crystal  symmetry  case  method  remark  defect formation energy [eV]
Ga3Sb2As  Imm2  neutral F interstitial defect, 30-site supercell, all Δμ = 0 relative to the elemental phases  SevenNet-l3i5 (machine-learned potential)  -  -2.21
YScSiO5  C2  neutral vacant O site (site 2 of 10), 32-site supercell, all Δμ = 0 relative to the elemental phases  r²SCAN  -  6.95
ordered Ge1.5Si1.5N4  Pm  neutral vacant Ge site (site 1 of 3), 28-site supercell, all Δμ = 0 relative to the elemental phases  LDA  doubtful: it includes the strain energy of another functional's geometry  9.16
NbMoAl10  P312  neutral Al vacancy (site 3 of 5), 36-atom cell, from the pure elements  PBEsol  -  2.12
intermetallic MnFePd6  Fm-3m  neutral Pd-on-Mn antisite, 32-site supercell, all Δμ = 0 relative to the elemental phases  PET-OMat-S (machine-learned potential)  -  1.04
MoN (molybdenum nitride)  P6_3/mmc  neutral vacant Mo site (site 2 of 2), 32-atom simulation cell, Mo-rich chemical potentials  LDA  doubtful: it includes the strain energy of another functional's geometry  0.62
WVS4  P-6m2  neutral S vacancy (next to 3 W), 24-atom cell, from the pure elements  PBE+D3(BJ)  -  3.49
ordered ZnS0.5Te0.5  R3m  neutral Zn-on-Te antisite, 28-site supercell, all Δμ = 0 relative to the elemental phases  PBE  -  2.60
epsilon-TaN  P-62m  neutral vacant Ta site (6-fold site), 36-atom simulation cell, Ta-rich chemical potentials  PET-OMat-S (machine-learned potential)  -  3.01
CSi3  P3m1  neutral C-on-Si antisite (next to 1 C), 36-atom simulation cell, C-rich chemical potentials  PET-OMat-S (machine-learned potential)  -  0.23
ThSiS  I4/mmm  neutral Th vacancy, 30-atom cell, from the pure elements  r²SCAN  doubtful  5.38
ordered Ta0.6Nb0.4C  C2/m  neutral vacant Nb site, 30-site supercell, all Δμ = 0 relative to the elemental phases  MACE-MPA-0 (machine-learned potential)  -  3.89